First-principles data

## gas-phase dissociation InMe2(NSi2H6)⁻ → InMe(NSi2H6)⁻ + CH3
ωB97M-V//ωB97X-D3(BJ) results
remark: not checked against measurements
dissociation energy D_0: 1.43 eV

## gas-phase fragmentation of SiFBr2⁺ to Br⁺ and neutral SiFBr
ωB97M-V//ωB97X-D3(BJ) results
remark: not checked against measurements
dissociation energy D_0: 5.74 eV

## gas-phase dissociation ZrCl(NMe2)2⁺ → Zr(NMe2)2⁺ + Cl
ωB97M-V//ωB97X-D3(BJ) results
remark: not checked against measurements
dissociation energy D_0: 5.00 eV

## gas-phase dissociation P2H4⁺ → PH2⁺ + PH2, parent molecule: diphosphane
ωB97M-V//ωB97X-D3(BJ) results
remark: not checked against measurements
dissociation energy D_0: 3.34 eV

## gas-phase dissociation CH3CO⁺ → CMe⁺ + O, parent molecule: acetyl radical
ωB97M-V//ωB97X-D3(BJ) results
remark: not checked against measurements
dissociation energy D_0: 9.22 eV

## O loss from LaO(OH)⁺ to give La(OH)⁺ in the gas phase
ωB97M-V//ωB97X-D3(BJ) results
remark: not checked against measurements
dissociation energy D_0: 4.43 eV

## SiFI3⁻(g) → SiI3(g) + F⁻(g)
ωB97M-V//ωB97X-D3(BJ) results
remark: not checked against measurements
dissociation energy D_0: 4.46 eV

## gas-phase dissociation ZnEt(NEt2)⁻ → Zn(NEt2) + C2H5⁻
ωB97M-V//ωB97X-D3(BJ) results
remark: not checked against measurements; the ion is at best metastable
dissociation energy D_0: 2.87 eV

## gas-phase dissociation PhNHMe⁺ → C7H8N (SMILES C[N]c1ccccc1) + H⁺, parent molecule: N-methylaniline
ωB97M-V//ωB97X-D3(BJ) results
remark: not checked against measurements
dissociation energy D_0: 9.92 eV

## gas-phase dissociation AlMe(NMe2)⁺ → AlMe⁺ + NMe2
ωB97M-V//ωB97X-D3(BJ) results
remark: not checked against measurements
dissociation energy D_0: 3.84 eV

## neutral loss of Ti(O)H from rearranged gaseous Ti(O)H2⁺ yielding H⁺
ωB97M-V//ωB97X-D3(BJ) results
remark: not checked against measurements; unsure, as CCSD(T) disagrees
dissociation energy D_0: 9.02 eV

## SiF3⁻ + SiH3 dissociation channel of gas-phase Si(SiH3)F3⁻
ωB97M-V//ωB97X-D3(BJ) results
remark: not checked against measurements; the ion is at best metastable
dissociation energy D_0: 1.03 eV

## gas-phase dissociation Hf(MeCp)2Me(OMe)⁻ → Hf(MeCp)Me(OMe) + MeCp⁻
ωB97M-V//ωB97X-D3(BJ) results
remark: not checked against measurements; more diffuse functions might bind the anion more; the ion is at best metastable
dissociation energy D_0: 2.17 eV

## gas-phase dissociation GeMe(NH2)2⁻ → Ge(NH2)2 + CH3⁻
ωB97M-V//ωB97X-D3(BJ) results
remark: not checked against measurements
dissociation energy D_0: 2.32 eV

## gas-phase dissociation Ga(O2CH)2⁺ → Ga(O2CH) + O2CH⁺ (rearranged)
ωB97M-V//ωB97X-D3(BJ) results
remark: not checked against measurements
dissociation energy D_0: 2.67 eV

## gas-phase dissociation Hf(EtCp)⁺ → Hf⁺ + EtCp
ωB97M-V//ωB97X-D3(BJ) results
remark: not checked against measurements; a ground state's spin is unsure; spin-contaminated; an atom's spin-orbit lowering may be too small
dissociation energy D_0: 4.79 eV